First-principles data

| crystal | symmetry | method | result |
|---|---|---|---|
| ReSc3O | C2/m, #12 | r²SCAN | surface energy for the energetically favored orientation and termination 1.29 J/m2 |
| Nb3HfN6 | P21/m, #11 | r²SCAN | surface energy for the energetically favored orientation and termination 0.99 J/m2; electron work function for the energetically most favorable surface orientation and termination 4.91 eV |
| Ni2CoSc6 | Immm, #71 | r²SCAN | surface energy for the energetically favored orientation and termination 1.12 J/m2; electron work function for the energetically most favorable surface orientation and termination 3.36 eV |
| Al3GaNb12 | Pmmm, #47 | r²SCAN | surface energy for the energetically favored orientation and termination 2.02 J/m2; electron work function for the energetically most favorable surface orientation and termination 4.24 eV |
| W2AlSi3 | P4mm | r²SCAN | surface energy for the energetically favored orientation and termination 2.09 J/m2; electron work function for the energetically most favorable surface orientation and termination 4.45 eV |
| ZnIr2Ta | I4/mmm, #139 | r²SCAN | surface energy for the energetically favored orientation and termination 2.05 J/m2 |
| SnInO2 | R-3m, #166 | r²SCAN | surface energy for the energetically favored orientation and termination 0.49 J/m2; electron work function for the energetically most favorable surface orientation and termination 4.24 eV |
| Zr5SiSb3 | P63/mcm, #193 | r2SCAN+rVV10 | surface energy for the energetically favored orientation and termination 0.89 J/m2; electron work function for the energetically most favorable surface orientation and termination 4.27 eV |
| ZrGeSi | Cmcm | r²SCAN | surface energy for the energetically favored orientation and termination 1.10 J/m2; electron work function for the energetically most favorable surface orientation and termination 4.73 eV |
| Hf2Te | C2/m | r2SCAN+rVV10 | surface energy for the energetically favored orientation and termination 0.73 J/m2; electron work function for the energetically most favorable surface orientation and termination 3.94 eV |
| NbZr3Se8 | R-3m, #166 | r²SCAN | surface energy for the energetically favored orientation and termination 0.04 J/m2; electron work function for the energetically most favorable surface orientation and termination 5.31 eV |
| La5Sb4S | I4/m, #87 | r2SCAN+rVV10 | surface energy for the energetically favored orientation and termination 0.67 J/m2; electron work function for the energetically most favorable surface orientation and termination 3.40 eV |
| Al3Zr4C6 | P63/mmc, #194 | r²SCAN | surface energy for the energetically favored orientation and termination 1.75 J/m2 |
| InGe3Bi | P21/m, #11 | r2SCAN+rVV10 | surface energy for the energetically favored orientation and termination 0.42 J/m2; electron work function for the energetically most favorable surface orientation and termination 4.19 eV |
| Zr5C4 | R-3m, #166 | r²SCAN | surface energy for the energetically favored orientation and termination 1.27 J/m2; electron work function for the energetically most favorable surface orientation and termination 3.64 eV |
| Y5CS4 | I4/m, #87 | PBEsol | surface energy for the energetically favored orientation and termination 0.74 J/m2; electron work function for the energetically most favorable surface orientation and termination 2.49 eV |
| Ni2B | I4/mcm | r²SCAN | surface energy for the energetically favored orientation and termination 2.41 J/m2; electron work function for the energetically most favorable surface orientation and termination 5.23 eV |
| RhBa4 | Cmce, #64 | r²SCAN | surface energy for the energetically favored orientation and termination 0.25 J/m2; electron work function for the energetically most favorable surface orientation and termination 2.40 eV |
| SbTeSe4 | P2, #3 | r2SCAN+rVV10 | surface energy for the energetically favored orientation and termination 0.23 J/m2 |
| RhUGe | Pnma, #62 | r²SCAN | surface energy for the energetically favored orientation and termination 1.29 J/m2 |
| Ti4WC5 | R-3m | r²SCAN | surface energy for the energetically favored orientation and termination 1.62 J/m2; electron work function for the energetically most favorable surface orientation and termination 4.07 eV |
| HfGeS | P4/nmm, #129 | r²SCAN | surface energy for the energetically favored orientation and termination 0.51 J/m2; electron work function for the energetically most favorable surface orientation and termination 4.55 eV |
| V4SiC2 | Cmcm, #63 | r²SCAN | surface energy for the energetically favored orientation and termination 2.00 J/m2; electron work function for the energetically most favorable surface orientation and termination 4.47 eV |
| La3AlSn3 | C2/m | r²SCAN | surface energy for the energetically favored orientation and termination 0.65 J/m2 |